r2SCAN + dilute-defect thermodynamics gives Al$_6$Re [Cmcm] (0.2 at.% excess Al) (remark: this method missed its lab check on diffusion in compounds; a lower path may exist; may not be converged with the cell's size) an apparent activation energy of b-axis diffusion at 300 °C, Re vacancy mechanism, formation plus migration of 4.24 eV.